First-principles data

[DFT (r2SCAN)] Y3ThN4 in Pm-3m: compression modulus = 175 GPa
[DFT (r2SCAN)] Y7ZrW4N16 in P-1: compression modulus = 139 GPa
[DFT (r2SCAN)] Sc4HfP5 in P63/mmc: compression modulus = 111 GPa
[r2SCAN+U] Ca3Mo2O7 in Cc: compression modulus = 155 GPa
[DFT (r2SCAN)] TaW4Si9P in I4mm: compression modulus = 222 GPa
[DFT-PBEsol] Ca2Cu3Zn8Al6 in R-3m: compression modulus = 89 GPa
[DFT (r2SCAN)] Ta2Nb2V7Ge in R-3m: compression modulus = 195 GPa
[DFT (r2SCAN)] CsAgAuTaTe4 in Ama2: compression modulus = 16 GPa
[r2SCAN+rVV10] Ca4SnO5 in I4/m: compression modulus = 117 GPa
[r2SCAN+U] MgMnTeO6 in P312: compression modulus = 135 GPa
[DFT (r2SCAN)] D8m W5Si3: compression modulus = 288 GPa
[DFT-PBEsol] NaLaAl4Si4 in P-3m1: compression modulus = 53 GPa